Calculations on a free-standing (001) film of 2 cation layers cut from polar orthorhombic (Pca21) ZrO2 (polar axis c, with 2 H2O taken up on each face per 27 Å² cell) with r²SCAN on r²SCAN+rVV10 geometries (remark: not checked against measurements) yield an energy of the crystal that it was cut from relative to the bulk monoclinic (P21/c) phase of 50.0 meV per cation.